Simulation summary

[RPBE ΔSCF on r2SCAN+rVV10 geometries] gaseous 2,2,6,6-tetramethyl-3,5-heptanedione (enol) (Hthd), C atom (bonded to 4 C; C-C 1.53 to 1.54 Å), isolated molecule: C 1s BE (vs. E_vac, one-point calibration to experiment) = 290.65 eV, ΔBE(C 1s) vs. gas-phase CH4 (reference C bonded to 4 H) = -0.19 eV
[scalar-relativistic PBE0] free pair of neutral hydrogen and sulfur atoms, lowest electronic state found, head-on collision, by centre-of-mass energy (remark: not checked against measurements): distance of closest approach at 1000 eV = 0.1177 Å, distance of closest approach at 3000 eV = 0.0543 Å
[r2SCAN+rVV10] Br/Al(111) with 7.3 Br atoms nm⁻² adsorbed on the originally clean surface, 0.83 nm² cell (remark: a rebuilt layer, which a real surface needn't reach): back bonds broken per computational cell = 9
[r2SCAN on r2SCAN+rVV10 geometries] p(2×2)-O/Ir(111) (0.25 ML, fcc hollow), F atom (bonded to W, and to Ir of the surface; one of 2 alike) of intact adsorbed WF6, coverage 0.98 per nm² (remark: partly dissociated, with a bond stretched by over 18%; a bond of the surface opens): Bader atomic charge q(F) in the electronic ground state = -0.64 e, atoms-in-molecules (AIM) charge on F with the core vacancy present and its charge counted = -0.03 e, ΔN_Bader of the adsorbate (core-hole state minus ground state, overestimates charge transfer) = 0.46
[harmonic transition-state theory on r2SCAN+rVV10//rev-vdW-DF2] reaction Cu(P(CH3)3)(acac)* → Cu(CH3C(O)CHC(CH2)O)(P(CH3)3)* + H* on Al-terminated θ-CuAl2(001), acac: acetylacetonate (remark: the same calculation in rev-vdW-DF2 missed its lab check on barriers; a reactant or product has no intact minimum): log₁₀ of the surface reaction probability per collision from the gas phase at 300 °C = 0.0
[HSE] alpha-quartz SiO2 in P3221, P on Si's site next to interstitial F, charge +1, spin 1/2, about C1 symmetry (remark: HSE06, which gave the structure, may spread the hole too far): spin population summed over all F atoms = 0.01 electrons, spin population summed over all O atoms = 1.00 electrons, spin population summed over all P atoms = 0.00 electrons, spin population summed over all Si atoms = -0.01 electrons
[a collision-limit estimate on ωB97M-V//PBE0-D3(BJ)] gas-phase reaction Ru(dmae)2 → Ru(dmae) + dmae, dmae: 2-dimethylaminoethoxo (remark: not checked against measurements; a ground state's spin is unsure): log10(k∞,max/s⁻¹) at 200 °C = -33.8, log10(k∞,max/s⁻¹) at 300 °C = -24.1, log10(k∞,max/s⁻¹) at 400 °C = -17.3
[transition-state theory on optB88-vdW//r2SCAN+rVV10] clean TiN(100) surface, reaction GaMe3 → C3H8Ga* + H* (by C-H scission, on the surface's metal atoms; GaMe3 = trimethylgallium), 1.16 nm² cell, gas at 10 Pa (remark: r2SCAN+rVV10 missed its lab check on sticking probabilities): Arrhenius activation energy of the reaction from the adsorbed state at 250 °C = 1.69 eV, log10 of the rate constant from the adsorbed state in s⁻¹ at 250 °C = -3.5, log10(k_rev/s⁻¹) at 250 °C = 5.6, log10 of the reactive sticking probability at 250 °C = -10.5
[ωB97M-V//ωB97X-D3(BJ)] gas-phase dissociative ionization e⁻ + IrMeF2 → IrMeF + F⁺ + 2 e⁻ (remark: not checked against measurements; a ground state's spin is unsure): thermodynamic energy threshold E_thr at 0 K = 21.95 eV
[r2SCAN+rVV10] bare a-Al2O3, surface Al atom (bonded to 5 O; 2.2 Å below the surface's top heavy atom) (remark: one small patch, and a learned potential made the glass): length of the shortest aluminum–oxygen bond = 1.78 Å, Al-O bond length (max) = 1.96 Å
[harmonic transition-state theory on RPBE//rev-vdW-DF2] the reaction CH2CH(CH2)O* → CH2CHO* + CH2* on Mo(110): log10 of the forward rate constant in s⁻¹ at 200 °C = 8.8, log10 of the forward rate constant in s⁻¹ at 300 °C = 9.5, log10 of the forward rate constant in s⁻¹ at 400 °C = 10.1, base-10 logarithm of the per-site reverse rate constant in s⁻¹ at 300 °C and unit coverages = 3.4
[HSE06//r2SCAN+rVV10] a rearranged form of bare β-Si3N4(0001), after replacing 2.7 N per nm² by 3 Cl each, 1.50 nm² cell (remark: a rebuilt layer, which a real surface needn't reach): vacuum level shift relative to the unmodified surface, referenced to the electrostatic potential deep in the slab = 0.15 eV